DFT results

Calculations on LiHfCoGe (F-43m) (fixed LiHfIrGe cell) with DFT (PBEsol) yield a net magnetic moment μ of 0.0 μB per atom.
With vdW-DF-C09, we obtain for La2Ir (R-3m) (remark: doubtful: it includes the strain energy of another functional's geometry) a formation energy from the elements of -0.5 eV per atom.
With DFT (r2SCAN), we obtain for NiAl3 (nickel trialuminide) (Pmmm) (under biaxial strain of +1.6% in the (001) plane) an electronic DOS in a window of about ±0.2 eV centered on the Fermi energy of 0.397 states/eV per atom, an average v_F of 7.599 10⁵ m/s and an avg. in-plane stress (+ = tension) of 1.972 GPa.
Calculations on Rh3CuAl4 (P4/mmm) with DFT (PBEsol) yield an electronic DOS in a window of about ±0.2 eV centered on the Fermi energy of 0.227 states/eV per atom, an arithmetic mean of the Voigt and Reuss shear moduli of 99.72 GPa, a Hill Young's modulus E_H of 254.4 GPa, an elastic tensor component C11 of 308.7 GPa, an elastic tensor component C12 of 128.9 GPa and an elastic tensor component C13 of 138.9 GPa.
Calculations on Ti5Pd2NiSi8 (Pm) with DFT (r2SCAN) yield an electronic DOS in a window of about ±0.4 eV centered on the Fermi energy of 0.420 states/eV per atom.
Calculations on BaSrGa6AlIn (Imm2) (under biaxial strain of +1% in the (010) plane) with DFT (PBEsol) yield an avg. in-plane stress (+ = tension) of 0.846 GPa.
With MACE-MPA-0+D3(BJ) (machine-learned potential), we obtain for ZnIn2GeO6 (R3) (under uniaxial strain of -2.4% in the [0001] direction) an energy relative to the unstrained structure of 3.469 meV atom⁻¹ and a uniaxial tensile stress (negative in compression) of -4.047 GPa.
Calculations on C2H8N4O3 (P21/c) with optB86b-vdW yield a calculated minimum direct band gap of 5.360 eV.
Calculations on BaSrIn4O8 (P1) with DFT (PBEsol) yield a crystal density of 6.110 g/cm3, an average nearest-neighbor distance of 2.157 Å, a unit-cell parameter a of 5.669 Å, a lattice constant b of 5.737 Å, a lattice parameter c of 7.768 Å and a mean In-site bond distance (CN = 4) of 2.121 Å.
Calculations on C6H2B2Br2Se4 (P-1) (fixed C6H2B2Cl2Se4 cell) with rVV10 (remark: doubtful) yield a hole effective mass m_h* harmonically averaged over directions of 2.646 m0.
With DFT (r2SCAN), we obtain for Pd3Ni5 (Cmmm) a net magnetic moment μ of 0.6 μB per atom.
Calculations on cinnabar cadmium telluride (P3121) (strained +4.5% in shear between [11-20] and [1-100]) with Stillinger-Weber (force field) yield an energy relative to the unstrained structure of 1.571 meV atom⁻¹ and a shearing stress of 0.329 GPa.
Calculations on YZnGa (Imm2) with PET-OMAD-S (machine-learned potential) yield a volume of 19 Å^3/atom.
With MS-PBEl, we obtain for V2CrB6 (P6/mmm) (remark: doubtful: it includes the strain energy of another functional's geometry) a formation energy from the elements of -0.6 eV per atom.
With WC, we obtain for InAl2 (P-3m1) (under biaxial strain of -3% in the (0001) plane) a volume of 19 Å^3/atom.
Calculations on PdSBr (C2/m) (+3% biaxial strain in the (001) plane) with vdW-DF-cx yield a volume of 23 Å^3/atom.
With r²SCAN+rVV10, we obtain for CaOF (C2/m) (under biaxial strain of +1.2% in the (001) plane) a m_e* of 1.28 m0.
Calculations on CrFeH (Pmma) with hybrid DFT (HSE06) (remark: doubtful: it includes the strain energy of another functional's geometry) yield a formation energy from the elements of 1.0 eV per atom.
With PET-OMat-S (machine-learned potential), we obtain for Ru2VO6 (P42/mnm) (remark: doubtful: it relaxed to a cell whose proportions differ from the given one's by over 8%; without LO-TO splitting) a highest Γ-point phonon frequency of 629 cm-1.
With vdW-DF3-opt1, we obtain for Ge2CdBi2 (I4/mmm) (fixed Sn2CdBi2 cell) an electronic DOS in a window of about ±0.2 eV centered on the Fermi energy of 0.560 states/eV per atom.
Calculations on CuNiO2 (Pmmm) (under uniaxial strain of -1% in the [010] direction) with DFT (PBEsol) yield an electronic DOS in a window of about ±0.4 eV centered on the Fermi energy of 0.556 states/eV per atom, an energy relative to the unstrained structure of 0.591 meV atom⁻¹ and a uniaxial tensile stress (negative in compression) of -1.812 GPa.
Calculations on In3PBi2 (P4/mmm) with DFT (r2SCAN) yield a unit-cell parameter a of 3.555 Å, a lattice parameter c of 12.44 Å, a crystal density of 8.380 g/cm3 and an average nearest-neighbor distance of 3.159 Å.
With DFT-LDA, we obtain for LaNiRuSn2 (P4/nmm) an electronic DOS in a window of about ±0.2 eV centered on the Fermi energy of 0.587 states/eV per atom.
Calculations on Ta2MoSi2 (P4/mbm) with r²SCAN+SOC yield a volume of 15 Å^3/atom.
Calculations on In4Ga2P3As3 (P-4m2) with PET-MAD-S 1.6 (machine-learned potential) yield a minimum optical phonon frequency ω_min at the Γ point (imaginary modes negative) of 43.76 cm-1.
With DFT (r2SCAN), we obtain for Ru2CoNi2Al3 (R3m) (under uniaxial strain of +2% in the [1-100] direction) an electronic DOS in a window of about ±0.2 eV centered on the Fermi energy of 0.555 states/eV per atom, a spin polarization around the Fermi energy of -53.56 %, a max. atomic spin moment m_s of 2.185 Bohr magnetons, an energy relative to the unstrained structure of 3.701 meV atom⁻¹ and a uniaxial tensile stress (negative in compression) of 4.739 GPa.
With GAM, we obtain for K2Ga2As3 (P21/c) (under uniaxial strain of +2.25% in the [100] direction, other dimensions fixed) a calculated E_gap of 1.1 eV.
With r²SCAN-L, we obtain for Al3NiCu2 (P4mm) (remark: doubtful: it includes the strain energy of another functional's geometry) a formation energy from the elements of -0.3 eV per atom.
Calculations on C4H2N2Se4 (P21/c) (under an applied pressure of 4.5 GPa) with rVV10 yield an electronic DOS in a window of about ±0.4 eV centered on the Fermi energy of 0.294 states/eV per atom.
With DFT (r2SCAN), we obtain for Pd2NiGa (P4/mmm) a formation energy from the elements of -0.4 eV per atom.
With hybrid DFT (HSE06), we obtain for CaTiF6 (Fm-3m) (+1% biaxial strain in the (001) plane) (remark: doubtful) a m_e* of 4.89 m0.
With DFT (r2SCAN), we obtain for CaAg2PbSSe3 (P1) (remark: doubtful: it includes the strain energy of another functional's geometry) a formation energy from the elements of -0.7 eV per atom.